Task: estimate the DFT (PBEsol) result for tetragonal PbAu2Ca2 (100) (space group P4/mbm, #127) (4.0 Å film).
Answer: work function Φ 3.39 eV

Task: estimate the DFT (PBEsol) result for a (100)-cut slab of magnesium metagermanate (about 11 Å thick (on the ordered crystal's own axes), with Se for the outermost O).
Answer: work function Φ 4.38 eV